AM05 predicts that SnZnAu2STe3 [Cm, monoclinic] (remark: doubtful: it includes the strain energy of another functional's geometry) has a formation energy per atom of -0.13 eV atom⁻¹.

r2SCAN predicts that Lu2Ir3Ga [R-3m] has a resistivity ρ at 300 K of 33.6 micro-ohm cm.